At the r²SCAN level, the lithium uranium osmium oxide LiUOsO6 in P-31c shows a magnetic moment of 0.0 Bohr magnetons per atom.
At the HSE06 level, V2WO6 in P42/mnm shows a calculated electronic band gap of 2.1 eV.